Calculated properties

With r²SCAN+rVV10, we obtain for neutral Li in an interstitial position (Li$_\text{i}$) in LaTl$_5$S$_4$ [P-1] (30-atom simulation cell, with respect to the elemental phases) a defect formation enthalpy ΔH$_f$ of -0.8 eV.
Calculations on a neutral vacancy on the Cl sublattice (V$_\text{Cl}$) in Cs$_2$LiTlCl$_6$ [Fm-3m] (30-atom simulation cell, with respect to the elemental phases) with r²SCAN yield a defect formation enthalpy ΔH$_f$ of 1.7 eV.
With r²SCAN+rVV10, we obtain for a neutral N vacancy (site 8 of 8) in In6GaAlN8 [Pm] (32-atom cell, from the pure elements) (remark: doubtful: it includes the strain energy of another functional's geometry) a defect formation enthalpy ΔH$_f$ of 1.9 eV.
Calculations on neutral C in an interstitial position (C$_\text{i}$) in La$_2$AuGa$_7$ [P-4m2] (30-atom simulation cell, with respect to the elemental phases) with r²SCAN+D4 (remark: doubtful: it includes the strain energy of another functional's geometry) yield a defect formation enthalpy ΔH$_f$ of 2.4 eV.
Calculations on a neutral vacancy on the Y sublattice (V$_\text{Y}$) (site 3 of 3) in SrY$_3$Zn$_4$ [P4/mmm] (32-atom simulation cell, with respect to the elemental phases) with LDA (remark: doubtful: it includes the strain energy of another functional's geometry) yield a defect formation enthalpy ΔH$_f$ of 2.4 eV.
Calculations on a neutral vacancy on the Pb sublattice in Pb2HfRuO6 [I4/m, no. 87] (30-atom cell, from the pure elements) with PBEsol yield a defect formation enthalpy ΔH$_f$ of 1.6 eV.
With LDA, we obtain for a neutral vacancy on the Se sublattice (V$_\text{Se}$) (site 1 of 4) in In$_5$Ga$_3$Te$_4$Se$_4$ [Cm] (48-atom simulation cell, with respect to the elemental phases) (remark: doubtful: it includes the strain energy of another functional's geometry) a defect formation enthalpy ΔH$_f$ of 2.3 eV.
With r²SCAN, we obtain for a neutral Sn vacancy (next to 1 As and 5 Sb) in Sn3Sb2As [I4/mmm] (30-atom cell, from the pure elements) a defect formation enthalpy ΔH$_f$ of 0.9 eV.
Calculations on a neutral vacancy on the Rh sublattice (V$_\text{Rh}$) (site 3 of 3) in Sr$_2$Rh$_4$CuSb$_3$ [P-4m2] (30-atom simulation cell, with respect to the elemental phases) with OFR2 (remark: doubtful: it includes the strain energy of another functional's geometry) yield a defect formation enthalpy ΔH$_f$ of 0.6 eV.
With PET-OMat-S (machine-learned potential), we obtain for a neutral Bi-on-Cu antisite (Bi$_\text{Cu}$) (4-fold site) in Cu$_7$BiO$_{12}$ [Im-3] (40-atom simulation cell, with respect to the elemental phases) a defect formation enthalpy ΔH$_f$ of -0.8 eV.
Calculations on a neutral vacancy on the B sublattice (V$_\text{B}$) in YbPt$_2$B [P6$_2$22] (36-atom simulation cell, with respect to the elemental phases) with SevenNet-0 (machine-learned potential) yield a defect formation enthalpy ΔH$_f$ of 1.0 eV.
Calculations on a neutral Ru vacancy in Hf2RuSi2 [C2/m] (30-atom cell, from the pure elements) with SevenNet-0 (machine-learned potential) yield a defect formation enthalpy ΔH$_f$ of 1.8 eV.
With HSE06, we obtain for a neutral vacancy on the In sublattice (V$_\text{In}$) in InGa$_3$AlN$_5$ [Imm2] (50-atom simulation cell, with respect to the elemental phases) (remark: doubtful: it includes the strain energy of another functional's geometry) a defect formation enthalpy ΔH$_f$ of 5.8 eV.
With MACE-MPA-0 (machine-learned potential), we obtain for a neutral vacancy on the Ga sublattice (V$_\text{Ga}$) in Zr$_6$FeGa$_2$ [P-62m] (27-atom simulation cell, with respect to the elemental phases) a defect formation enthalpy ΔH$_f$ of 3.0 eV.
With r²SCAN, we obtain for a neutral Fe-on-Nb antisite (Fe$_\text{Nb}$) in ZrNb$_2$Fe$_9$ [R-3m] (36-atom simulation cell, with respect to the elemental phases) (remark: doubtful: it includes the strain energy of another functional's geometry) a defect formation enthalpy ΔH$_f$ of -0.2 eV.
With r²SCAN+D4, we obtain for a neutral Cd-on-Te antisite (Cd$_\text{Te}$) (site 2 of 7) in Cd$_6$HgTe$_7$ [R3m] (42-atom simulation cell, with respect to the elemental phases) (remark: doubtful: it includes the strain energy of another functional's geometry) a defect formation enthalpy ΔH$_f$ of 3.4 eV.
With PBEsol, we obtain for neutral H in an interstitial position (H$_\text{i}$) in MgIn$_4$Ga$_4$ [I4/mmm] (27-atom simulation cell, with respect to the elemental phases) (remark: doubtful) a defect formation enthalpy ΔH$_f$ of 1.0 eV.
With r²SCAN, we obtain for a neutral Ti-on-Ge antisite (Ti$_\text{Ge}$) in Ti$_5$GeSi$_2$ [Ama2] (32-atom simulation cell, with respect to the elemental phases) a defect formation enthalpy ΔH$_f$ of 3.0 eV.
Calculations on a neutral vacancy on the Br sublattice (V$_\text{Br}$) (site 3 of 3) in ZrIBr$_2$ [Amm2] (32-atom simulation cell, with respect to the elemental phases) with rVV10 yield a defect formation enthalpy ΔH$_f$ of 3.8 eV.
Calculations on the neutral Se self-interstitial (Se$_\text{i}$) in YTlSeTe [P-6m2] (32-atom simulation cell, with respect to the elemental phases) with HSE06 yield a defect formation enthalpy ΔH$_f$ of 0.5 eV.
With MACE-MPA-0 (machine-learned potential), we obtain for a neutral O interstitial in CaAg2Cu9 [C2/m] (36-atom cell, from the pure elements) a defect formation enthalpy ΔH$_f$ of -1.0 eV.
Calculations on the neutral Bi self-interstitial (Bi$_\text{i}$) in MgInBi [F-43m] (24-atom simulation cell, with respect to the elemental phases) with PET-OMAD-S (machine-learned potential) (remark: doubtful) yield a defect formation enthalpy ΔH$_f$ of 0.7 eV.
With MACE-MPA-0 (machine-learned potential), we obtain for a neutral vacancy on the Zr sublattice (V$_\text{Zr}$) in ZrGa$_2$Al [I-4m2] (36-atom simulation cell, with respect to the elemental phases) a defect formation enthalpy ΔH$_f$ of 2.7 eV.
With PET-OMat-S (machine-learned potential), we obtain for the neutral Se self-interstitial (Se$_\text{i}$) in Ca$_5$Se$_4$Te [I4/m] (30-atom simulation cell, with respect to the elemental phases) a defect formation enthalpy ΔH$_f$ of 1.6 eV.